First-principles data

Bi$_{2}$GaSbTe$_{6}$ (P1, no. 1) by r2SCAN+rVV10 -> total energy with respect to the Pm configuration with 30% unlike-atom pairs -17.94 meV/atom